formula & space group & case & method & elastic Debye temperature [K] \\
\hline
CSi$_{7}$ & P$\bar{4}$m2 & - & r2SCAN & 711.5 \\
In$_{3}$AlNP$_{3}$ & Amm2 & - & SevenNet-0 (machine-learned potential) & 235.4 \\
Cd$_{4}$MgZnSe$_{4}$Te$_{2}$ & Pmm2 & 3 GPa & PBEsol & 176.4 \\
NaHgS & C2/m & fixed NaHgSe cell & PBEsol & 116.9 \\
ordered Ge$_{1.5}$Si$_{1.5}$N$_{4}$ & P$\bar{6}$ & - & GAM & 737.4 \\
ordered Mg$_{0.25}$Zn$_{0.75}$Se & P3m1 & - & PBEsol & 258.7 \\
tungsten mononitride & Pnma & - & r2SCAN & 566.2 \\
Be$_{2}$Hg$_{2}$ZnTe$_{5}$ & I$\bar{4}$m2 & - & PBEsol & 199.9 \\
LiSr$_{2}$AgP$_{2}$ & P$\bar{6}$m2 & - & PBEsol & 351.9 \\
ScB$_{4}$N$_{5}$ & I$\bar{4}$ & - & PBEsol & 1086 \\
CaRhInSn & Cmc2$_{1}$ & 2 GPa & r2SCAN & 273.4 \\
Ru$_{2}$AgCu$_{3}$ & Amm2 & - & PBEsol & 315.6 \\